DFT results

Calculations on phoenicochroite (CrPb₂O₅) (+0.8% uniaxial strain along [100]) with r2SCAN yield a lowest optical phonon frequency at Γ (imaginary shown as negative) of 39.11 cm-1, a direction-averaged optical dielectric constant of 4.892 and a n_avg (long-wavelength limit, mean over directions) of 2.212. In the lab, unstrained CrPb2O5 (phoenicochroite, C2/m) shows a refractive index of 2.34 (single crystal, at 589 nm, least principal value). Calculations on SrBi₂O₆ [P3̄1m] (+3% uniaxial strain along [0001]) with MACE-MPA-0 (machine-learned potential) yield a lowest optical phonon frequency at Γ (imaginary shown as negative) of 80.35 cm-1. Calculations on ZnHgSTe [R3m] with LDA yield a lowest optical phonon frequency at Γ (imaginary shown as negative) of 33.02 cm-1. Calculations on wurtzite SiGe [P63mc] (-2.4% biaxial strain in the (0001) plane) with PBEsol yield a lowest optical phonon frequency at Γ (imaginary shown as negative) of 66.92 cm-1. With PET-OMat-S (machine-learned potential), we obtain for HgZnAl6 [P4/mmm] a lowest optical phonon frequency at Γ (imaginary shown as negative) of -32.21 cm-1. Calculations on ilmenite ZnSnO₃ (+0.5% biaxial strain in the (0001) plane) with PET-OMat-S (machine-learned potential) yield a lowest optical phonon frequency at Γ (imaginary shown as negative) of 102.8 cm-1. With PET-OMAD-S (machine-learned potential), we obtain for Cd₄S₃Te [R3̄m] a lowest optical phonon frequency at Γ (imaginary shown as negative) of 50.97 cm-1. Calculations on wurtzite MgTe [P6₃mc] (+2% uniaxial strain along [1-100]) with PBEsol yield a lowest optical phonon frequency at Γ (imaginary shown as negative) of 36.29 cm-1, a direction-averaged optical dielectric constant of 5.580 and a n_avg (long-wavelength limit, mean over directions) of 2.362. Calculations on Li4TaIr3O8 [R-3m] with PET-OMat-S (machine-learned potential) yield a lowest optical phonon frequency at Γ (imaginary shown as negative) of -221.6 cm-1. With MACE-MPA-0+D3(BJ) (machine-learned potential), we obtain for AuP₂SbSe₆ [C2] a lowest optical phonon frequency at Γ (imaginary shown as negative) of -46.70 cm-1. With SevenNet-l3i5 (machine-learned potential), we obtain for Ba₂ZrPbO₆ [P4/mmm] a lowest optical phonon frequency at Γ (imaginary shown as negative) of 64.41 cm-1. Calculations on TaNbP₂ [P3m1] with PET-MAD-S 1.6 (machine-learned potential) yield a lowest optical phonon frequency at Γ (imaginary shown as negative) of -70.00 cm-1.